Computed values

Within DFT (PBEsol), Mg<sub>3</sub>Zn<sub>2</sub>S<sub>3</sub>Se<sub>2</sub> in R3m is found to have a volume per atom of 22.5 Å³ per atom.
Within DFT (PBEsol), HfTi<sub>2</sub>Cu<sub>3</sub> in P-3m1 is found to have a magnetization M of 0.39 μB per atom.
Cd<sub>2</sub>Zn<sub>2</sub>S<sub>3</sub>Se in Cmm2 (under uniaxial strain of +3.6% in the [010] direction) was studied in DFT (PBEsol) (remark: doubtful), where its mean electronic dielectric constant ε<sub>∞</sub> equals 6.682 and its n<sub>avg</sub> (long-wavelength limit, mean over directions) equals 2.585.
GaGe2Bi in I-42d was studied in DFT (r2SCAN), where its ρ equals 6.404 g/cc, its mean nearest-neighbor separation equals 2.550 Å, its a-axis lattice constant equals 6.020 Å, its unit-cell edge length c equals 12.13 Å and its mean bond length between the Bi site and its 4 nearest neighbours equals 2.765 Å.
Within PBEsol+D3(BJ), Cs<sub>5</sub>AgCl<sub>4</sub> in I4/mmm (under uniaxial strain of +0.8% in the [001] direction) is found to have a volume per atom of 40.4 Å³ per atom.
Mg<sub>3</sub>PCl<sub>3</sub> in Pm was studied in DFT (PBEsol), where its ΔH<sub>f</sub> equals -1.34 eV/atom.
yttrium oxyselenide in P-3m1 (+2.4% biaxial strain parallel to (0001)) was studied in HSE06+BSE, where its n<sub>BSE</sub>(589 nm) equals 2.346.
niobium digermanide in I4/mmm (in the unit cell of VGe<sub>2</sub>) was studied in hybrid DFT (HSE06), where its lowest q = 0 optical phonon frequency ν<sub>opt</sub> (minus sign if imaginary) equals 207.0 cm⁻¹.
Within DFT (r2SCAN), CsNaSe in P4/nmm is found to have a mean electronic dielectric constant ε<sub>∞</sub> of 3.745, a n<sub>avg</sub> (long-wavelength limit, mean over directions) of 1.935 and a double refraction (n<sub>e</sub> − n<sub>o</sub>) of -0.008.
AuZn<sub>2</sub>AlTe<sub>4</sub> in I-42m (in the unit cell of AgZn<sub>2</sub>AlTe<sub>4</sub>) was studied in DFT (PBEsol) (remark: doubtful), where its mean electronic dielectric constant ε<sub>∞</sub> equals 10.82 and its n<sub>avg</sub> (long-wavelength limit, mean over directions) equals 3.290.
Within SCAN, L12 NbCo3 in Pm-3m is found to have a volume per atom of 11.6 Å³ per atom.
Within hybrid DFT (HSE06), B2 nickel monoaluminide (under uniaxial strain of -1% in the [110] direction) is found to have a lowest q = 0 optical phonon frequency ν<sub>opt</sub> (minus sign if imaginary) of 288.1 cm⁻¹.
Zr2CSn in R-3m was studied in DFT (PBEsol), where its room-temperature resistivity equals 26.2 μΩ-cm.
WRe<sub>2</sub>S<sub>5</sub>Te in Cm was studied in SCAN+rVV10, where its electronic DOS in a window of about ±0.2 eV centered on the Fermi energy equals 0.185 states/eV per atom.
Within hybrid DFT (HSE06), Ga<sub>2</sub>PBi in I-42d is found to have a calculated lowest direct band-gap energy E<sub>dir</sub> of 0.431 eV.
Ga<sub>2</sub>AlSb<sub>2</sub>As in Imm2 was studied in SevenNet-0 (machine-learned potential), where its shear modulus (VRH average) equals 19.14 GPa, its modulus of elasticity (Hill average) equals 50.67 GPa, its isotropic Poisson ratio (VRH) equals 0.323, its Vickers hardness H<sub>V</sub> from an empirical formula equals 2.891 GPa, its isotropic aggregate V<sub>P</sub> equals 3.891 km/s and its polycrystalline transverse sound velocity equals 1.988 km/s.
Sr<sub>4</sub>Zr<sub>3</sub>PbO<sub>12</sub> in P-1 was studied in DFT (r2SCAN), where its volume per atom equals 14.1 Å³ per atom.
NiAuBi<sub>2</sub> in P-3m1 (in the unit cell of NiAuSn<sub>2</sub>) was studied in DFT (r2SCAN), where its mean nearest-neighbor separation equals 2.641 Å and its mean bond length between the Bi site and its 6 nearest neighbours equals 2.730 Å.
Within DFT (r2SCAN), FrRbTiCl6 in F-43m (remark: without LO-TO splitting) is found to have a highest-frequency Γ mode without LO–TO splitting of 324 cm⁻¹.
Within MACE-MPA-0 (machine-learned potential), Na4AuIBrCl in P2/m (+1.6% uniaxial strain along [001]) is found to have a strain energy of 0.512 meV/atom and a uniaxial stress σ (positive in tension) of 0.366 GPa.
InGaAlAs<sub>3</sub> in Cc was studied in GFN1-xTB (tight binding), where its incompressibility equals 54 GPa.
Mg2CdHgSe4 in Pm (+1% biaxial strain in the (100) plane) was studied in DFT (r2SCAN), where its a-axis lattice constant equals 7.284 Å, its cell parameter along the b axis equals 4.480 Å, its unit-cell edge length c equals 7.449 Å, its ρ equals 4.818 g/cc, its mean nearest-neighbor separation equals 2.604 Å and its smallest first-neighbour distance of mercury equals 2.646 Å.
Within DFT (PBEsol), Pb3CaTe4 in Cmmm is found to have a ρ of 7.360 g/cc, a mean nearest-neighbor separation of 3.192 Å, an a-axis lattice constant of 9.086 Å, a cell parameter along the b axis of 12.84 Å, a unit-cell edge length c of 4.532 Å and a mean bond length between the Ca site and its 6 nearest neighbours of 3.175 Å.
Within LAK, ScIn<sub>2</sub>N<sub>3</sub> in P3m1 (remark: doubtful: it includes the strain energy of another functional's geometry) is found to have a ΔH<sub>f</sub> of -0.72 eV/atom.